DFT results

crystal	symmetry	system	method	remark	result
AlOs	Pm-3m, no. 221	free-standing [110] nanowire (d = 0.45 nm), modeled as a periodic Al<sub>3</sub>Os<sub>2</sub> cell of 5 atoms	PBEsol on rescaled r2SCAN geometries	not checked against measurements; partly reconstructed from the ideal cut	excess energy with respect to bulk at 0 K with metallic aluminum as the reference for surplus atoms 1.832 eV per atom; nominal-area surface energy γ (0 K, excess atoms at the chemical potential of bulk Al metal) 2.45 J m-2
Re	P6<sub>3</sub>/mmc, no. 194	freestanding (0001) thin film (t = 4.02 nm), 18-layer slab	r2SCAN	not checked against measurements	energy per atom relative to the bulk crystal at 0 K 0.125 eV per atom; excess energy per unit nominal surface area at 0 K 2.74 J m-2
SiTi	Pnma, no. 62	freestanding (100) thin film (t = 1.95 nm), 24 atomic layers, Ti termination top and bottom, bulk-truncated d<sub>12</sub>(Ti–Si) = 0.86 Å	PBEsol on rescaled r2SCAN geometries	not checked against measurements	energy per atom relative to the bulk crystal at 0 K 0.244 eV per atom; excess energy per unit nominal surface area at 0 K 2.62 J m-2
Si<sub>2</sub>Ti	Cmcm, no. 63	free-standing [100] nanowire (d = 1.36 nm), modeled as a periodic Ti<sub>12</sub>Si<sub>24</sub> cell of 36 atoms	PBEsol on rescaled r2SCAN geometries	not checked against measurements	energy per atom relative to the bulk crystal at 0 K 0.531 eV per atom; excess energy per unit nominal surface area at 0 K 2.06 J m-2
CoSi<sub>2</sub>	Fm-3m, no. 225	free-standing [110] nanowire (d = 1.94 nm), modeled as a periodic Co<sub>30</sub>Si<sub>59</sub> cell of 89 atoms	PBEsol on rescaled r2SCAN geometries	not checked against measurements	excess energy with respect to bulk at 0 K with metallic cobalt as the reference for surplus atoms 0.334 eV per atom; nominal-area surface energy γ (0 K, excess atoms at the chemical potential of bulk Co metal) 2.08 J m-2
Nb	Im-3m	free-standing 2.05 nm diameter [100] nanowire, 60 atoms per repeat	RPBE on rescaled r2SCAN geometries	not checked against measurements	energy per atom relative to the bulk crystal at 0 K 0.463 eV per atom; excess energy per unit nominal surface area at 0 K 2.05 J m-2
NTa<sub>2</sub>	P-3m1, no. 164	free-standing [10-10] nanowire (d = 0.62 nm), modeled as a periodic Ta<sub>8</sub>N<sub>4</sub> cell of 12 atoms	r2SCAN	not checked against measurements; magnetic here, unlike the bulk, perhaps spuriously	energy per atom relative to the bulk crystal at 0 K 1.803 eV per atom; excess energy per unit nominal surface area at 0 K 3.35 J m-2
Si<sub>2</sub>Ta	P6<sub>2</sub>22, no. 180	freestanding (10-11) thin film (t = 0.78 nm), 20-layer slab, Si-terminated on both sides, outermost Si–Si interlayer spacing 0.67 Å before relaxation	r2SCAN	not checked against measurements	energy ΔE above the bulk crystal at T = 0 K with diamond-phase Si as the reservoir for atoms in excess of stoichiometry 0.493 eV per atom; E<sub>excess</sub>/A<sub>nominal</sub> at 0 K (surplus atoms vs. diamond Si) 2.13 J m-2
Al<sub>2</sub>Au	Fm-3m, no. 225	free-standing [110] nanowire (d = 0.57 nm), modeled as a periodic Al<sub>4</sub>Au<sub>2</sub> cell of 6 atoms	r2SCAN	not checked against measurements; partly reconstructed from the ideal cut; magnetic here, unlike the bulk, perhaps spuriously	energy per atom relative to the bulk crystal at 0 K 1.157 eV per atom; excess energy per unit nominal surface area at 0 K 1.46 J m-2
Cu3Al	Pmmn	free-standing 0.77 nm diameter [010] nanowire, with the a axis shorter than b, 20 atoms per repeat, as Al5Cu15	PBEsol on rescaled r2SCAN geometries	not checked against measurements	energy per atom relative to the bulk crystal at 0 K 0.726 eV per atom; excess energy per unit nominal surface area at 0 K 1.87 J m-2
Al<sub>3</sub>Ir	P6<sub>3</sub>/mmc, no. 194	freestanding (11-20) thin film (t = 1.49 nm), 7-layer slab	PBEsol on rescaled r2SCAN geometries	not checked against measurements	energy per atom relative to the bulk crystal at 0 K 0.177 eV per atom; excess energy per unit nominal surface area at 0 K 1.38 J m-2
Ni	Fm-3m, no. 225	free-standing [100] nanowire (d = 0.48 nm), 6 atoms per unit cell	PBEsol	not checked against measurements	energy per atom relative to the bulk crystal at 0 K 1.617 eV per atom; excess energy per unit nominal surface area at 0 K 2.99 J m-2
Au	Fm-3m	free-standing 2.05 nm diameter [110] nanowire, 55 atoms per repeat	PBEsol on rescaled r2SCAN geometries	not checked against measurements	energy per atom relative to the bulk crystal at 0 K 0.233 eV per atom; excess energy per unit nominal surface area at 0 K 1.11 J m-2
OsSi	Pm-3m, no. 221	free-standing [110] nanowire (d = 0.79 nm), modeled as a periodic Os<sub>8</sub>Si<sub>8</sub> cell of 16 atoms	r2SCAN	not checked against measurements; magnetic here, unlike the bulk, perhaps spuriously	energy per atom relative to the bulk crystal at 0 K 1.080 eV per atom; excess energy per unit nominal surface area at 0 K 2.69 J m-2
Pd2Al3	P-3m1	free-standing 0.64 nm diameter [10-10] nanowire, 15 atoms per repeat, as Al9Pd6	PBEsol on rescaled r2SCAN geometries	not checked against measurements; partly reconstructed from the ideal cut	energy per atom relative to the bulk crystal at 0 K 1.041 eV per atom; excess energy per unit nominal surface area at 0 K 1.70 J m-2
Si<sub>2</sub>Zr	Cmcm, no. 63	free-standing [001] nanowire (d = 0.42 nm), modeled as a periodic ZrSi<sub>2</sub> cell of 3 atoms	RPBE on rescaled r2SCAN geometries	not checked against measurements	energy per atom relative to the bulk crystal at 0 K 1.954 eV per atom; excess energy per unit nominal surface area at 0 K 1.93 J m-2
Ti	P63/mmc	free-standing 0.79 nm diameter [0001] nanowire, 13 atoms per repeat	r2SCAN	not checked against measurements; partly reconstructed from the ideal cut; magnetic here, unlike the bulk, perhaps spuriously	energy per atom relative to the bulk crystal at 0 K 1.191 eV per atom; excess energy per unit nominal surface area at 0 K 2.17 J m-2
AlMo<sub>3</sub>	Pm-3n, no. 223	free-standing [100] nanowire (d = 0.97 nm), modeled as a periodic Al<sub>6</sub>Mo<sub>18</sub> cell of 24 atoms	PBEsol on rescaled r2SCAN geometries	not checked against measurements	energy per atom relative to the bulk crystal at 0 K 1.276 eV per atom; excess energy per unit nominal surface area at 0 K 3.30 J m-2
NW<sub>2</sub>	I4<sub>1</sub>/amd, no. 141	freestanding (100) thin film (t = 0.43 nm), 2-layer slab	RPBE on rescaled r2SCAN geometries	not checked against measurements	energy per atom relative to the bulk crystal at 0 K 0.579 eV per atom; excess energy per unit nominal surface area at 0 K 1.62 J m-2
HfN	Fm-3m, no. 225	freestanding (110) thin film (t = 0.64 nm), 4-layer slab	RPBE on rescaled r2SCAN geometries	not checked against measurements	energy per atom relative to the bulk crystal at 0 K 0.560 eV per atom; excess energy per unit nominal surface area at 0 K 2.44 J m-2
CTa	Fm-3m, no. 225	freestanding (110) thin film (t = 0.47 nm), 3-layer slab	r2SCAN	not checked against measurements; magnetic here, unlike the bulk, perhaps spuriously	energy per atom relative to the bulk crystal at 0 K 1.045 eV per atom; excess energy per unit nominal surface area at 0 K 3.56 J m-2
CoSi	P2<sub>1</sub>3, no. 198	freestanding (110) thin film (t = 1.86 nm), 36 layers of atoms, both sides ending in Si and cut 0.58 Å out from the next Co/Si plane	r2SCAN	not checked against measurements; magnetic here, unlike the bulk, perhaps spuriously	energy per atom relative to the bulk crystal at 0 K 0.148 eV per atom; excess energy per unit nominal surface area at 0 K 2.10 J m-2